Simulation summary

HfZr3CN3 (P4mm)
functional: GGA-PBEsol
formation energy: -1.70 eV/atom

PtIr8 (I4/mmm, No. 139)
functional: MACE-MPA-0 (machine-learned potential)
formation energy: 0.02 eV/atom

CaScCu2Ge2 (P-3m1)
functional: DFT-LDA
remark: doubtful: it includes the strain energy of another functional's geometry
formation energy: -0.60 eV/atom

Ga2GeS (I-42d, No. 122)
functional: GGA-PBEsol
formation energy: -0.31 eV/atom

LiBaBi (P4/nmm)
functional: GGA-PBEsol
formation energy: -0.88 eV/atom

Tl2LaAcTe2Se2 (P2/m, No. 10)
functional: GGA-PBEsol
formation energy: -1.20 eV/atom

Al2Cu3Ni3 (P3m1, No. 156)
functional: GGA-PBEsol
formation energy: -0.05 eV/atom

Mn2AlGaGe2 (Imma)
functional: GGA-PBEsol
formation energy: -0.19 eV/atom

FeCaGe2O6 (C2/c, No. 15)
functional: GGA-PBEsol
formation energy: -1.93 eV/atom

HfCrSi (Pnma)
functional: BLYP
remark: doubtful: it includes the strain energy of another functional's geometry
formation energy: -0.40 eV/atom

OsRuTe4 (P2/m, No. 10)
functional: SG4
remark: doubtful: it includes the strain energy of another functional's geometry
formation energy: -0.24 eV/atom

Al3CuRu (I4mm, No. 107)
functional: DFT-LDA
remark: doubtful: it includes the strain energy of another functional's geometry
formation energy: -0.42 eV/atom